{"formula": "NiMnSnTe3", "sg": "Cmcm", "xc": "r²SCAN+rVV10", "formation energy per atom [eV per atom]": -0.28}
{"formula": "ScHfAu6", "sg": "C2/m", "xc": "r2SCAN", "formation energy per atom [eV per atom]": -0.55}
{"formula": "Ra3CaF8", "sg": "I4/mmm", "xc": "r2SCAN", "formation energy per atom [eV per atom]": -4.06}
{"formula": "Mn4Co8GaSi3", "sg": "R-3m", "xc": "r2SCAN", "formation energy per atom [eV per atom]": -0.43}
{"formula": "Cs3IrBr7", "sg": "P4/mbm", "xc": "r²SCAN+rVV10", "formation energy per atom [eV per atom]": -1.28}
{"formula": "Sr3Ga2(SeO3)6", "sg": "R-3c", "xc": "r2SCAN", "formation energy per atom [eV per atom]": -1.70}
{"formula": "Cs2GeS4", "sg": "C2/m", "xc": "r²SCAN+rVV10", "formation energy per atom [eV per atom]": -1.01}
{"formula": "K4Ag3Br10", "sg": "I4/mmm", "xc": "r²SCAN+rVV10", "formation energy per atom [eV per atom]": -1.10}
{"formula": "CaCrO4·H2O", "sg": "Pbca", "xc": "r2SCAN", "formation energy per atom [eV per atom]": -2.03}
{"formula": "Hf2MoCo", "sg": "P4/mmm", "xc": "r2SCAN", "formation energy per atom [eV per atom]": -0.18}
{"formula": "Tb4Ir7Ge6", "sg": "Im-3m", "xc": "r2SCAN", "formation energy per atom [eV per atom]": -0.95}
{"formula": "Mg2In3Bi4", "sg": "C2/m", "xc": "r²SCAN+rVV10", "formation energy per atom [eV per atom]": -0.01}
{"formula": "Tl3Pu2TiTe6", "sg": "C2/m", "xc": "r²SCAN+rVV10", "formation energy per atom [eV per atom]": -0.90}
{"formula": "Pd8CuAu3", "sg": "P1", "xc": "r2SCAN", "formation energy per atom [eV per atom]": -0.06}
{"formula": "CsRa2I5", "sg": "Immm", "xc": "r²SCAN+rVV10", "formation energy per atom [eV per atom]": -1.93}
{"formula": "Y2Al2Sn", "sg": "Cmmm", "xc": "r2SCAN", "formation energy per atom [eV per atom]": -0.60}
{"formula": "RaEuHfSnO6", "sg": "F-43m", "xc": "r2SCAN", "formation energy per atom [eV per atom]": -2.98}
{"formula": "half-doped lanthanum strontium manganite (SrLaMn2O6)", "sg": "I-42m", "xc": "r²SCAN+U", "formation energy per atom [eV per atom]": -2.80}
{"formula": "rutile nickelous fluoride", "xc": "r²SCAN+U", "formation energy per atom [eV per atom]": -2.31, "experiment": "formation enthalpy -157.2 kcal/mol (298 K)"}
{"formula": "FeSbSe", "sg": "Pmn21", "xc": "r2SCAN", "formation energy per atom [eV per atom]": -0.15}
{"formula": "La5Cu6", "sg": "Cmmm", "xc": "r2SCAN", "formation energy per atom [eV per atom]": -0.15}
{"formula": "Mn2FeAl3", "sg": "P4/mmm", "xc": "r2SCAN", "formation energy per atom [eV per atom]": -0.28}
{"formula": "FeNi2Cu", "sg": "P4/mmm", "xc": "r2SCAN", "formation energy per atom [eV per atom]": -0.02}
{"formula": "Mg12IrIn6", "sg": "R-3", "xc": "r2SCAN", "formation energy per atom [eV per atom]": -0.11}